formula	space group	theory	remark	result	experimental value
PbTiSe3	P-1	PET-MAD-S 1.6 (machine-learned potential)	-	Hill shear modulus 13.80 GPa; E_Hill 35.64 GPa; highest Γ-point phonon frequency of the simulation cell 331.2 1/cm; Hill-averaged Poisson ratio 0.291; isotropic aggregate VP 2.742 km/s; transverse elastic wave velocity in the polycrystal 1.488 km/s	-
Fr6H2Br3Cl	Cm	PET-MAD-S 1.6+D3(BJ) (machine-learned potential)	-	Hill shear modulus 5.42 GPa; E_Hill 14.08 GPa; highest Γ-point phonon frequency of the simulation cell 479.8 1/cm; formation energy referenced to the P-3m1 phases of Fr3HCl2 and Fr3HBr2 0.685 meV per atom; Hill-averaged Poisson ratio 0.298; isotropic aggregate VP 1.861 km/s	-
Hf2Nb2CN3	P4mm, #99	PET-OMAD-S (machine-learned potential)	-	Hill shear modulus 158.3 GPa; E_Hill 393.9 GPa; single-crystal elastic constant C11 473.3 GPa; single-crystal elastic constant C12 223.9 GPa; single-crystal elastic constant C13 92.43 GPa; single-crystal elastic constant C33 544.7 GPa	-
AlScZr2	P4mm, #99	MACE-MPA-0 (machine-learned potential)	-	Hill shear modulus 34.79 GPa; E_Hill 92.01 GPa; single-crystal elastic constant C11 143.2 GPa; single-crystal elastic constant C12 31.71 GPa; single-crystal elastic constant C13 81.07 GPa; single-crystal elastic constant C33 105.2 GPa	-
PtAu2Cu4	I4/mmm	MACE-MPA-0 (machine-learned potential)	-	Hill shear modulus 47.21 GPa; E_Hill 126.2 GPa; single-crystal elastic constant C11 198.3 GPa; single-crystal elastic constant C12 72.83 GPa; single-crystal elastic constant C13 113.8 GPa; single-crystal elastic constant C33 161.7 GPa	-
Ge4SSe2Te	P2/m, #10	DFT (PBEsol)	-	Hill shear modulus 46.90 GPa; E_Hill 113.1 GPa; Hill-averaged Poisson ratio 0.206; isotropic aggregate VP 4.695 km/s; transverse elastic wave velocity in the polycrystal 2.857 km/s; Debye temperature (elastic) 335.5 K	-
RbCdAsBr3Cl3	P1, #1	DFT (PBEsol)	-	Hill shear modulus 5.28 GPa; E_Hill 14.09 GPa; Hill-averaged Poisson ratio 0.334; isotropic aggregate VP 2.470 km/s; transverse elastic wave velocity in the polycrystal 1.232 km/s	-
PdGaAl	F-43m, #216	SevenNet-0 (machine-learned potential)	-	Hill shear modulus 14.50 GPa; E_Hill 41.65 GPa; single-crystal elastic constant C11 119.4 GPa; single-crystal elastic constant C12 102.8 GPa; single-crystal elastic constant C44 21.04 GPa; Hill-averaged Poisson ratio 0.436	-
LiBa2CuO4	P4/mmm, #123	SevenNet-l3i5 (machine-learned potential)	-	Hill shear modulus 40.65 GPa; E_Hill 103.1 GPa; single-crystal elastic constant C11 173.4 GPa; single-crystal elastic constant C12 31.08 GPa; single-crystal elastic constant C13 30.73 GPa; single-crystal elastic constant C33 140.2 GPa	-
YRhSe	F-43m, #216	DFT (PBEsol)	-	Hill shear modulus 38.55 GPa; E_Hill 103.7 GPa; single-crystal elastic constant C11 162.2 GPa; single-crystal elastic constant C12 86.01 GPa; single-crystal elastic constant C44 38.86 GPa; Hill-averaged Poisson ratio 0.345	-
ZrTi2SSe5	P3m1	HSE06+D3(BJ)	-	Hill shear modulus 35.27 GPa; E_Hill 84.04 GPa; single-crystal elastic constant C11 132.0 GPa; single-crystal elastic constant C12 25.20 GPa; single-crystal elastic constant C13 13.86 GPa; single-crystal elastic constant C33 64.97 GPa	-
Ti3Cu	I4/mmm, #139	EAM (force field)	doubtful: it relaxed to a cell whose proportions differ from the given one's by over 8%	Hill shear modulus 32.56 GPa; E_Hill 88.36 GPa; single-crystal elastic constant C11 118.8 GPa; single-crystal elastic constant C12 97.52 GPa; single-crystal elastic constant C13 93.14 GPa; single-crystal elastic constant C33 121.0 GPa	-
NbMo	Cmm2, #35	PET-OMAD-S (machine-learned potential)	-	Hill shear modulus 59.21 GPa; E_Hill 161.6 GPa; Hill-averaged Poisson ratio 0.365; isotropic aggregate VP 5.383 km/s; transverse elastic wave velocity in the polycrystal 2.484 km/s; Debye temperature (elastic) 328.3 K	Nb0.5Mo0.5 (alloy, bcc, Im-3m): Debye temperature = 380 K (calorimetric)
NbNi6Al	P-6m2, #187	SevenNet-l3i5 (machine-learned potential)	-	Hill shear modulus 58.89 GPa; E_Hill 162.2 GPa; single-crystal elastic constant C11 309.5 GPa; single-crystal elastic constant C12 186.1 GPa; single-crystal elastic constant C13 161.5 GPa; single-crystal elastic constant C33 338.7 GPa	-
HfZrIr2As2	P-4m2	BEEF-vdW	-	Hill shear modulus 56.45 GPa; E_Hill 150.8 GPa; single-crystal elastic constant C11 233.3 GPa; single-crystal elastic constant C12 102.8 GPa; single-crystal elastic constant C13 122.8 GPa; single-crystal elastic constant C33 213.8 GPa	-
AlRhF6	R-3, #148	vdW-DF	-	Hill shear modulus 43.37 GPa; E_Hill 103.6 GPa; highest Γ-point phonon frequency of the simulation cell 583.5 1/cm; formation energy referenced to the R-3c phases of RhF3 and AlF3 52.38 meV per atom; Hill-averaged Poisson ratio 0.195; isotropic aggregate VP 5.161 km/s	-